| crystal | case | method | remark | result |
|---|---|---|---|---|
| gas-phase reaction NbF₅ + CH₃OH → Nb(CH₃O)F₄ + HF | - | transition-state theory with Eckart tunneling on PBE0-D3(BJ)//ωB97X-D3(BJ) | the same calculation in ωB97M-V missed its lab check on rates | log10 of the high-pressure-limit rate constant (cm³ molecule⁻¹ s⁻¹) at 100 °C -14.1; log10 of the high-pressure-limit rate constant (cm³ molecule⁻¹ s⁻¹) at 200 °C -14.0; log10 of the high-pressure-limit rate constant (cm³ molecule⁻¹ s⁻¹) at 300 °C -14.0; log10 of the high-pressure-limit rate constant (cm³ molecule⁻¹ s⁻¹) at 400 °C -13.9 |
| oxidative addition reaction IrCl(CO)₃ + H₂O → IrH(OH)Cl(CO)₃ in the gas phase | - | transition-state theory with Eckart tunneling on PBE0-D3(BJ)//ωB97X-D3(BJ) | the same calculation in ωB97M-V missed its lab check on rates; may be far slower at low pressure | log10 of the high-pressure-limit rate constant (cm³ molecule⁻¹ s⁻¹) at 100 °C -38.2; log10 of the high-pressure-limit rate constant (cm³ molecule⁻¹ s⁻¹) at 200 °C -33.0; log10 of the high-pressure-limit rate constant (cm³ molecule⁻¹ s⁻¹) at 300 °C -29.6; log10 of the high-pressure-limit rate constant (cm³ molecule⁻¹ s⁻¹) at 400 °C -27.1 |
| abstraction reaction ZnCl₂ + CH₃ → ZnCl + CH₃Cl in the gas phase | - | transition-state theory with Eckart tunneling on ωB97M-V//ωB97X-D3(BJ) | - | log10 of the high-pressure-limit rate constant (cm³ molecule⁻¹ s⁻¹) at 100 °C -25.7; log10 of the high-pressure-limit rate constant (cm³ molecule⁻¹ s⁻¹) at 200 °C -22.7; log10 of the high-pressure-limit rate constant (cm³ molecule⁻¹ s⁻¹) at 300 °C -20.7; log10 of the high-pressure-limit rate constant (cm³ molecule⁻¹ s⁻¹) at 400 °C -19.3 |
| the gas-phase ligand exchange BCl3 + Zn(C2H5)2 → BCl2CH2CH3 + Zn(C2H5)Cl | - | transition-state theory with Eckart tunneling on PBE0-D3(BJ)//ωB97X-D3(BJ) | not checked against measurements | log10 of the high-pressure-limit rate constant (cm³ molecule⁻¹ s⁻¹) at 100 °C -17.0; log10 of the high-pressure-limit rate constant (cm³ molecule⁻¹ s⁻¹) at 200 °C -16.6; log10 of the high-pressure-limit rate constant (cm³ molecule⁻¹ s⁻¹) at 300 °C -16.2; log10 of the high-pressure-limit rate constant (cm³ molecule⁻¹ s⁻¹) at 400 °C -16.0 |
| oxidative addition reaction MoCl₄ + N₂H₄ → Mo(NH₂)₂Cl₄ in the gas phase | - | transition-state theory with Eckart tunneling on PBE0-D3(BJ)//ωB97X-D3(BJ) | the same calculation in ωB97M-V missed its lab check on rates; needs a change of spin, so may be far slower; may be far slower at low pressure | log10 of the HPL rate coefficient (cm³ molecule⁻¹ s⁻¹) on the triplet PES at 100 °C -21.3; log10 of the HPL rate coefficient (cm³ molecule⁻¹ s⁻¹) on the triplet PES at 200 °C -19.8; log10 of the HPL rate coefficient (cm³ molecule⁻¹ s⁻¹) on the triplet PES at 300 °C -18.8; log10 of the HPL rate coefficient (cm³ molecule⁻¹ s⁻¹) on the triplet PES at 400 °C -18.1 |
| gas-phase abstraction Cu(iPr-amd) + OH → Cu(CH3CH(CH2)NC(CH3)NCH(CH3)CH3) + H2O | iPr-amd: N,N'-diisopropylacetamidinate | transition-state theory with Eckart tunneling on PW6B95-D3(BJ)//ωB97X-D3(BJ) | not checked against measurements; in ωB97M-V at 300 °C it's limited by collisions, so only an upper bound; overstated, as the saddle lies below the reactants; the pair may be trapped as a complex | log10 of the high-pressure-limit rate constant (cm³ molecule⁻¹ s⁻¹) at 100 °C -9.3; log10 of the high-pressure-limit rate constant (cm³ molecule⁻¹ s⁻¹) at 200 °C -9.2; log10 of the high-pressure-limit rate constant (cm³ molecule⁻¹ s⁻¹) at 300 °C -9.2; log10 of the high-pressure-limit rate constant (cm³ molecule⁻¹ s⁻¹) at 400 °C -9.1 |
| abstraction reaction GeCl₄ + CH₃ → GeCl₃ + CH₃Cl in the gas phase | - | transition-state theory with Eckart tunneling on r2SCAN-D4//ωB97X-D3(BJ) | - | log10 of the high-pressure-limit rate constant (cm³ molecule⁻¹ s⁻¹) at 100 °C -19.7; log10 of the high-pressure-limit rate constant (cm³ molecule⁻¹ s⁻¹) at 200 °C -18.2; log10 of the high-pressure-limit rate constant (cm³ molecule⁻¹ s⁻¹) at 300 °C -17.2; log10 of the high-pressure-limit rate constant (cm³ molecule⁻¹ s⁻¹) at 400 °C -16.5 |
| oxidative addition reaction RhCl₃ + SiH₄ → RhH(SiH₃)Cl₃ in the gas phase | - | transition-state theory with Eckart tunneling on CCSD(T)//ωB97X-D3(BJ) | the same calculation in ωB97M-V missed its lab check on rates; a ground state's spin is unsure; overstated, as the saddle lies below the reactants; may be far slower at low pressure; its basis overbinds saddles with such heavy atoms, so the barrier is probably too low | log10 of the high-pressure-limit rate constant (cm³ molecule⁻¹ s⁻¹) at 100 °C -9.4; log10 of the high-pressure-limit rate constant (cm³ molecule⁻¹ s⁻¹) at 200 °C -9.3; log10 of the high-pressure-limit rate constant (cm³ molecule⁻¹ s⁻¹) at 300 °C -9.4; log10 of the high-pressure-limit rate constant (cm³ molecule⁻¹ s⁻¹) at 400 °C -9.6 |
| the gas-phase protolysis Rh(C2H4)2Cp + HCl → Rh(C2H4)2Cl + CpH | - | transition-state theory with Eckart tunneling on PBE0-D3(BJ)//ωB97X-D3(BJ) | the same calculation in ωB97M-V missed its lab check on rates; a lower saddle may exist | log10 of the high-pressure-limit rate constant (cm³ molecule⁻¹ s⁻¹) at 100 °C -26.8; log10 of the high-pressure-limit rate constant (cm³ molecule⁻¹ s⁻¹) at 200 °C -24.0; log10 of the high-pressure-limit rate constant (cm³ molecule⁻¹ s⁻¹) at 300 °C -22.1; log10 of the high-pressure-limit rate constant (cm³ molecule⁻¹ s⁻¹) at 400 °C -20.8 |
| gas-phase abstraction Pt(acac)2 + OH → Pt(CH3C(O)CHC(CH2)O)(acac) + H2O | acac: acetylacetonate | transition-state theory with Eckart tunneling on r2SCAN-D4//ωB97X-D3(BJ) | not checked against measurements | log10 of the high-pressure-limit rate constant (cm³ molecule⁻¹ s⁻¹) at 100 °C -9.3; log10 of the high-pressure-limit rate constant (cm³ molecule⁻¹ s⁻¹) at 200 °C -9.5; log10 of the high-pressure-limit rate constant (cm³ molecule⁻¹ s⁻¹) at 300 °C -9.9; log10 of the high-pressure-limit rate constant (cm³ molecule⁻¹ s⁻¹) at 400 °C -10.1 |
| gas-phase abstraction pathway from In(CH₃)₃ + Cl to In(CH₂)(CH₃)₂ + HCl | - | transition-state theory with Eckart tunneling on r2SCAN-D4//ωB97X-D3(BJ) | overstated, as the saddle lies below the reactants; the pair may be trapped as a complex | log10 of the high-pressure-limit rate constant (cm³ molecule⁻¹ s⁻¹) at 100 °C -9.4; log10 of the high-pressure-limit rate constant (cm³ molecule⁻¹ s⁻¹) at 200 °C -9.3; log10 of the high-pressure-limit rate constant (cm³ molecule⁻¹ s⁻¹) at 300 °C -9.3; log10 of the high-pressure-limit rate constant (cm³ molecule⁻¹ s⁻¹) at 400 °C -9.3 |
| gas-phase silylation reaction HfI₄ + Si₂H₆ → Hf(SiH₃)I₃ + SiH₃I | - | transition-state theory with Eckart tunneling on ωB97M-V//ωB97X-D3(BJ) | not checked against measurements | log10 of the high-pressure-limit rate constant (cm³ molecule⁻¹ s⁻¹) at 100 °C -34.2; log10 of the high-pressure-limit rate constant (cm³ molecule⁻¹ s⁻¹) at 200 °C -30.0; log10 of the high-pressure-limit rate constant (cm³ molecule⁻¹ s⁻¹) at 300 °C -27.3; log10 of the high-pressure-limit rate constant (cm³ molecule⁻¹ s⁻¹) at 400 °C -25.3 |
| oxidative addition reaction Co(CO)₂(NO) + NH₃ → CoH(NH₂)(CO)₂(NO) in the gas phase | - | transition-state theory with Eckart tunneling on r2SCAN-D4//ωB97X-D3(BJ) | the same calculation in ωB97M-V missed its lab check on rates; spin-contaminated; may be far slower at low pressure | log10 of the high-pressure-limit rate constant (cm³ molecule⁻¹ s⁻¹) at 100 °C -27.4; log10 of the high-pressure-limit rate constant (cm³ molecule⁻¹ s⁻¹) at 200 °C -24.4; log10 of the high-pressure-limit rate constant (cm³ molecule⁻¹ s⁻¹) at 300 °C -22.4; log10 of the high-pressure-limit rate constant (cm³ molecule⁻¹ s⁻¹) at 400 °C -20.9 |
| the gas-phase abstraction GeCl4 + SiCl3 → GeCl3 + SiCl4 | - | transition-state theory with Eckart tunneling on ωB97M-V//ωB97X-D3(BJ) | - | log10 of the high-pressure-limit rate constant (cm³ molecule⁻¹ s⁻¹) at 100 °C -17.8; log10 of the high-pressure-limit rate constant (cm³ molecule⁻¹ s⁻¹) at 200 °C -17.0; log10 of the high-pressure-limit rate constant (cm³ molecule⁻¹ s⁻¹) at 300 °C -16.5; log10 of the high-pressure-limit rate constant (cm³ molecule⁻¹ s⁻¹) at 400 °C -16.1 |
| gas-phase reaction TaF₅ + HCl → TaClF₄ + HF | - | transition-state theory with Eckart tunneling on PBE0-D3(BJ)//ωB97X-D3(BJ) | the same calculation in ωB97M-V missed its lab check on rates | log10 of the high-pressure-limit rate constant (cm³ molecule⁻¹ s⁻¹) at 100 °C -15.5; log10 of the high-pressure-limit rate constant (cm³ molecule⁻¹ s⁻¹) at 200 °C -15.0; log10 of the high-pressure-limit rate constant (cm³ molecule⁻¹ s⁻¹) at 300 °C -14.6; log10 of the high-pressure-limit rate constant (cm³ molecule⁻¹ s⁻¹) at 400 °C -14.3 |
| gas-phase abstraction pathway from InCl₃ + H to InCl₂ + HCl | - | transition-state theory with Eckart tunneling on ωB97M-V//ωB97X-D3(BJ) | overstated, as the saddle lies below the reactants | log10 of the high-pressure-limit rate constant (cm³ molecule⁻¹ s⁻¹) at 100 °C -11.2; log10 of the high-pressure-limit rate constant (cm³ molecule⁻¹ s⁻¹) at 200 °C -11.0; log10 of the high-pressure-limit rate constant (cm³ molecule⁻¹ s⁻¹) at 300 °C -10.8; log10 of the high-pressure-limit rate constant (cm³ molecule⁻¹ s⁻¹) at 400 °C -10.7 |
| ligand redistribution PtF₆(g) + AlCl₃(g) → PtClF₅(g) + AlCl₂F(g) | - | transition-state theory with Eckart tunneling on r2SCAN-D4//ωB97X-D3(BJ) | not checked against measurements; in ωB97M-V at 300 °C it's limited by collisions, so only an upper bound; overstated, as the saddle lies below the reactants; the pair may be trapped as a complex; strong spin-orbit coupling is left out | log10 of the high-pressure-limit rate constant (cm³ molecule⁻¹ s⁻¹) at 100 °C -9.6; log10 of the high-pressure-limit rate constant (cm³ molecule⁻¹ s⁻¹) at 200 °C -9.6; log10 of the high-pressure-limit rate constant (cm³ molecule⁻¹ s⁻¹) at 300 °C -9.5; log10 of the high-pressure-limit rate constant (cm³ molecule⁻¹ s⁻¹) at 400 °C -9.5 |
| gas-phase reaction MoO2Br2 + HOSiH2OSiH2OH → MoO(OSiH2OSiH2OH)(OH)Br2 | second reactant: a molecular model of a pair of neighbouring silanols; surface modeled: silica | transition-state theory with Eckart tunneling on r2SCAN-D4//ωB97X-D3(BJ) | not checked against measurements; a proton relay through the neighboring OH wasn't searched, and can be far lower; another of the model's groups binds in the highest saddle, which may lie too low | log10 of the high-pressure-limit rate constant (cm³ molecule⁻¹ s⁻¹) at 100 °C -20.3; log10 of the high-pressure-limit rate constant (cm³ molecule⁻¹ s⁻¹) at 200 °C -19.7; log10 of the high-pressure-limit rate constant (cm³ molecule⁻¹ s⁻¹) at 300 °C -19.2; log10 of the high-pressure-limit rate constant (cm³ molecule⁻¹ s⁻¹) at 400 °C -18.8 |
| the gas-phase reaction Mo(CO)5 + SiH3NHSiH3 → MoH(N(SiH3)2)(CO)5 | second reactant: a molecular model of an imide bridge; surface modeled: silicon nitride | transition-state theory with Eckart tunneling on r2SCAN-D4//ωB97X-D3(BJ) | not checked against measurements | log10 of the high-pressure-limit rate constant (cm³ molecule⁻¹ s⁻¹) at 100 °C -26.9; log10 of the high-pressure-limit rate constant (cm³ molecule⁻¹ s⁻¹) at 200 °C -24.5; log10 of the high-pressure-limit rate constant (cm³ molecule⁻¹ s⁻¹) at 300 °C -22.9; log10 of the high-pressure-limit rate constant (cm³ molecule⁻¹ s⁻¹) at 400 °C -21.7 |
| the gas-phase silylation RhCl(CO)2 + Si2H6 → Rh(SiH3)(CO)2 + SiH3Cl | - | transition-state theory with Eckart tunneling on r2SCAN-D4//ωB97X-D3(BJ) | not checked against measurements; in ωB97M-V at 300 °C it's limited by collisions, so only an upper bound; overstated, as the saddle lies below the reactants | log10 of the high-pressure-limit rate constant (cm³ molecule⁻¹ s⁻¹) at 100 °C -9.5; log10 of the high-pressure-limit rate constant (cm³ molecule⁻¹ s⁻¹) at 200 °C -9.4; log10 of the high-pressure-limit rate constant (cm³ molecule⁻¹ s⁻¹) at 300 °C -9.4; log10 of the high-pressure-limit rate constant (cm³ molecule⁻¹ s⁻¹) at 400 °C -9.4 |
| gas-phase reaction Si(CH3)3(OCH3) + cyclo[CH2SiH2CH2SiH2] → Si(CH3)3(CH2SiH2CH2SiH2OCH3) | second reactant: a molecular model of a carbosilane ring of two Si; surface modeled: a low-k organosilicate | transition-state theory with Eckart tunneling on PBE0-D3(BJ)//ωB97X-D3(BJ) | not checked against measurements | log10 of the high-pressure-limit rate constant (cm³ molecule⁻¹ s⁻¹) at 100 °C -39.1; log10 of the high-pressure-limit rate constant (cm³ molecule⁻¹ s⁻¹) at 200 °C -34.2; log10 of the high-pressure-limit rate constant (cm³ molecule⁻¹ s⁻¹) at 300 °C -31.1; log10 of the high-pressure-limit rate constant (cm³ molecule⁻¹ s⁻¹) at 400 °C -28.8 |
| gas-phase reaction Hf(MeCp)2(CH3)2 + Si(NH2)4 → Hf(NHSi(NH2)3)(MeCp)(CH3)2 + MeCpH | second reactant: a molecular model of an amino group; surface modeled: silicon nitride; MeCpH: 1-methylcyclopentadiene | transition-state theory with Eckart tunneling on r2SCAN-D4//ωB97X-D3(BJ) | not checked against measurements; another of the model's groups binds in the highest saddle, which may lie too low | log10 of the high-pressure-limit rate constant (cm³ molecule⁻¹ s⁻¹) at 100 °C -26.2; log10 of the high-pressure-limit rate constant (cm³ molecule⁻¹ s⁻¹) at 200 °C -24.2; log10 of the high-pressure-limit rate constant (cm³ molecule⁻¹ s⁻¹) at 300 °C -22.8; log10 of the high-pressure-limit rate constant (cm³ molecule⁻¹ s⁻¹) at 400 °C -21.8 |
| gas-phase reaction SnCl₄ + N₂H₄ → Sn(NH₂NH)Cl₃ + HCl | - | transition-state theory with Eckart tunneling on CCSD(T)//ωB97X-D3(BJ) | the same calculation in ωB97M-V missed its lab check on rates; its basis overbinds saddles with such heavy atoms, so the barrier is probably too low | log10 of the high-pressure-limit rate constant (cm³ molecule⁻¹ s⁻¹) at 100 °C -21.5; log10 of the high-pressure-limit rate constant (cm³ molecule⁻¹ s⁻¹) at 200 °C -19.8; log10 of the high-pressure-limit rate constant (cm³ molecule⁻¹ s⁻¹) at 300 °C -18.7; log10 of the high-pressure-limit rate constant (cm³ molecule⁻¹ s⁻¹) at 400 °C -18.0 |
| oxidative addition reaction Ru(CH₂CHCHCH₂)(CO)₂ + HCl → RuH(CH₂CHCHCH₂)Cl(CO)₂ in the gas phase | - | transition-state theory with Eckart tunneling on r2SCAN-D4//ωB97X-D3(BJ) | the same calculation in ωB97M-V missed its lab check on rates; part of the path wasn't followed, so the barrier may be higher; overstated, as the saddle lies below the reactants; may be far slower at low pressure | log10 of the high-pressure-limit rate constant (cm³ molecule⁻¹ s⁻¹) at 100 °C -10.1; log10 of the high-pressure-limit rate constant (cm³ molecule⁻¹ s⁻¹) at 200 °C -10.8; log10 of the high-pressure-limit rate constant (cm³ molecule⁻¹ s⁻¹) at 300 °C -11.2; log10 of the high-pressure-limit rate constant (cm³ molecule⁻¹ s⁻¹) at 400 °C -11.5 |
| ligand redistribution SiCl(CH₃)₃(g) + AlH₃(g) → SiHCl(CH₃)₂(g) + AlH₂(CH₃)(g) | - | transition-state theory with Eckart tunneling on CCSD(T)//ωB97X-D3(BJ) | not checked against measurements | log10 of the high-pressure-limit rate constant (cm³ molecule⁻¹ s⁻¹) at 100 °C -28.0; log10 of the high-pressure-limit rate constant (cm³ molecule⁻¹ s⁻¹) at 200 °C -25.0; log10 of the high-pressure-limit rate constant (cm³ molecule⁻¹ s⁻¹) at 300 °C -23.1; log10 of the high-pressure-limit rate constant (cm³ molecule⁻¹ s⁻¹) at 400 °C -21.7 |
| the gas-phase ligand exchange Rh(acac)3 + BH3 → RhH(acac)2 + BH2OC(CH3)(CHC(CH3)(O)) | acac: acetylacetonate | transition-state theory with Eckart tunneling on ωB97M-V//ωB97X-D3(BJ) | not checked against measurements; overstated, as the saddle lies below the reactants | log10 of the high-pressure-limit rate constant (cm³ molecule⁻¹ s⁻¹) at 100 °C -14.7; log10 of the high-pressure-limit rate constant (cm³ molecule⁻¹ s⁻¹) at 200 °C -14.4; log10 of the high-pressure-limit rate constant (cm³ molecule⁻¹ s⁻¹) at 300 °C -14.2; log10 of the high-pressure-limit rate constant (cm³ molecule⁻¹ s⁻¹) at 400 °C -14.0 |
| gas-phase protolysis Pt(MeCp)(CH3)3 + HCl → Pt(CH3)3Cl + MeCpH | MeCpH: 1-methylcyclopentadiene | transition-state theory with Eckart tunneling on ωB97M-V//ωB97X-D3(BJ) | this method missed its lab check on rates; a lower saddle may exist | log10 of the high-pressure-limit rate constant (cm³ molecule⁻¹ s⁻¹) at 100 °C -24.4; log10 of the high-pressure-limit rate constant (cm³ molecule⁻¹ s⁻¹) at 200 °C -22.1; log10 of the high-pressure-limit rate constant (cm³ molecule⁻¹ s⁻¹) at 300 °C -20.5; log10 of the high-pressure-limit rate constant (cm³ molecule⁻¹ s⁻¹) at 400 °C -19.4 |
| gas-phase ligand exchange Pt(MeCp)(CH3)3 + BH3 → PtH(MeCp)(CH3)2 + BH2CH3 | - | transition-state theory with Eckart tunneling on ωB97M-V//ωB97X-D3(BJ) | not checked against measurements | log10 of the high-pressure-limit rate constant (cm³ molecule⁻¹ s⁻¹) at 100 °C -23.8; log10 of the high-pressure-limit rate constant (cm³ molecule⁻¹ s⁻¹) at 200 °C -21.7; log10 of the high-pressure-limit rate constant (cm³ molecule⁻¹ s⁻¹) at 300 °C -20.3; log10 of the high-pressure-limit rate constant (cm³ molecule⁻¹ s⁻¹) at 400 °C -19.3 |
| gas-phase reaction Al(CH3CH(CH3)O)(CH3)2 + SiH3OH → Al(CH3CH(CH3)O)(OSiH3)(CH3) + CH4 | second reactant: a molecular model of a lone silanol, in its smallest model; surface modeled: silica | transition-state theory with Eckart tunneling on PW6B95-D3(BJ)//ωB97X-D3(BJ) | not checked against measurements; overstated, as the saddle lies below the reactants | log10 of the high-pressure-limit rate constant (cm³ molecule⁻¹ s⁻¹) at 100 °C -13.5; log10 of the high-pressure-limit rate constant (cm³ molecule⁻¹ s⁻¹) at 200 °C -14.0; log10 of the high-pressure-limit rate constant (cm³ molecule⁻¹ s⁻¹) at 300 °C -14.3; log10 of the high-pressure-limit rate constant (cm³ molecule⁻¹ s⁻¹) at 400 °C -14.5 |
| gas-phase protolysis MoO2Br2 + HN(CH3)2 → MoO2(N(CH3)2)Br + HBr | - | transition-state theory with Eckart tunneling on PBE0-D3(BJ)//ωB97X-D3(BJ) | the same calculation in ωB97M-V missed its lab check on rates | log10 of the high-pressure-limit rate constant (cm³ molecule⁻¹ s⁻¹) at 100 °C -18.4; log10 of the high-pressure-limit rate constant (cm³ molecule⁻¹ s⁻¹) at 200 °C -17.6; log10 of the high-pressure-limit rate constant (cm³ molecule⁻¹ s⁻¹) at 300 °C -17.0; log10 of the high-pressure-limit rate constant (cm³ molecule⁻¹ s⁻¹) at 400 °C -16.6 |
| gas-phase abstraction pathway from Al(CH₃)₂Cl + H to Al(CH₃)₂ + HCl | - | transition-state theory with Eckart tunneling on r2SCAN-D4//ωB97X-D3(BJ) | - | log10 of the high-pressure-limit rate constant (cm³ molecule⁻¹ s⁻¹) at 100 °C -19.0; log10 of the high-pressure-limit rate constant (cm³ molecule⁻¹ s⁻¹) at 200 °C -17.0; log10 of the high-pressure-limit rate constant (cm³ molecule⁻¹ s⁻¹) at 300 °C -15.9; log10 of the high-pressure-limit rate constant (cm³ molecule⁻¹ s⁻¹) at 400 °C -15.1 |
| gas-phase reaction CH3CH2OH + cyclo[OSiH2OSiH2] → CH3CH2OSiH2OSiH2OH | second reactant: a molecular model of a siloxane ring of two Si; surface modeled: silica | transition-state theory with Eckart tunneling on PBE0-D3(BJ)//ωB97X-D3(BJ) | not checked against measurements | log10 of the high-pressure-limit rate constant (cm³ molecule⁻¹ s⁻¹) at 100 °C -17.2; log10 of the high-pressure-limit rate constant (cm³ molecule⁻¹ s⁻¹) at 200 °C -16.7; log10 of the high-pressure-limit rate constant (cm³ molecule⁻¹ s⁻¹) at 300 °C -16.3; log10 of the high-pressure-limit rate constant (cm³ molecule⁻¹ s⁻¹) at 400 °C -16.0 |